Calculated properties

HfPt6Ga [P4/mmm] | LAK (remark: doubtful: it includes the strain energy of another functional's geometry) | ΔH_f -0.78 eV atom⁻¹
Cl6 Cs1 In2 Y1 [R3] | DFT (PBEsol) | calculated band-gap energy 3.31 eV
S3 Se1 Te4 W4 [Cm] | rVV10 | directionally averaged hole effective mass (harmonic mean) 1.245 m_0 | Voigt–Reuss–Hill shear modulus 23.83 GPa | Young's modulus E in the Hill approximation 60.56 GPa | highest Gamma-point phonon wavenumber of the calculated cell 364.2 cm-1 | enthalpy of mixing ΔH_mix from the Pm end members WSeTe and WSTe 2.859 meV per atom | ν (Hill average) 0.271
kawazulite (Bi2Te2Se), +3% uniaxial strain along [1-100] | r2SCAN+D3(BJ)-ATM | volume per atom 33.5 A^3/atom
Ag1 In2 Sn2 [P3m1] | DFT (r2SCAN) | ρ_calc 7.237 g/cm³ | mean nearest-neighbour distance 2.893 Å | lattice parameter a 4.510 Å | unit-cell parameter c 7.491 Å | mean distance between the indium site and the 11 closest atoms 3.390 Å
TiNbMoCu [F-43m], +0.5% biaxial strain in the (001) plane | TM | electronic DOS in a window of about ±0.2 eV centered on the Fermi energy 1.000 states/eV per atom | average Fermi velocity 3.321 10⁵ m/s
As2 Ba1 Ca1 Cd1 [Cmc21], on the lattice of BaCaCdSb2 | M11 | calculated direct band gap 4.919 eV
Ag1 Al3 Ba2 [R-3m] | SevenNet-l3i5 (machine-learned potential) | Voigt–Reuss–Hill shear modulus 15.99 GPa | Young's modulus E in the Hill approximation 42.52 GPa | C11 66.74 GPa | C12 34.46 GPa | C13 28.65 GPa | C33 58.86 GPa